Task: estimate the r2SCAN meta-GGA result for the recoil ejection of SiCl3 from the surface of H-passivated Si(100)-2×1 (one H on every dimer atom) after an uptake of 5.1 HCl/nm² (whole SiCl3 group kicked along the outward surface normal, 1 Si–Si bond to the surface, group's Si atom 1.07 Å below the topmost atom, 1.18 nm² cell, 0 K) (remark: this method missed its lab check on differences between elements' cohesive energies).
Answer: unrelaxed removal energy of neutral SiCl3 (all atoms fixed) 2.93 eV

Q: What does r2SCAN meta-GGA give for interstitial H near the interface of Al2O3 on As-terminated In0.5Ga0.5As(001) (5.0 Å into the amorphous Al2O3 from interface 1, the upper As-terminated (001) face of In0.5Ga0.5As against Al2O3, bonded to 1 O at charge +1, bonded to 2 Al at charge -1, Fermi level at the VBM of In0.5Ga0.5As, against H2 molecules) (remark: one site in one model; not checked against measurements)?
A: The defect formation energy E_f for q = +1 is 0.92 eV.